According to HSE06, hydrogen interstitial close to the amorphous Y$_2$O$_3$/amorphous SiO$_2$ interface (3.7 Å from interface 1 in a-Y$_2$O$_3$, bonded to 1 O for q = +1 and to 3 Y for q = -1) (remark: one site in one model; a metastable level; includes a wider rearrangement of the stack; the H stays a proton, with its electrons on the stack's own atoms; its depth differs with its charge; this method missed its lab check; includes rebonding) has a charge transition level above the a-Y$_2$O$_3$ VBM for 0 → +1, at the fixed geometry of the initial charge state of 2.13 eV, an energy gained by relaxing the defect in charge state +1 from the geometry of charge state 0 of 2.31 eV and a 1D configuration coordinate offset ΔQ, charge states +1/0 of 17.8 amu^½ Å.